substitutional Ti at the Al site of the Σ5 (210)[001] symmetric tilt grain boundary in CsCl-type NiAl, substituting for Al 3.5 Å from the boundary plane, one solute atom per 0.73 nm² by r2SCAN meta-GGA (remark: not checked against measurements) => segregation energy from a substitutional site in bulk NiAl (negative if bound) 0.05 eV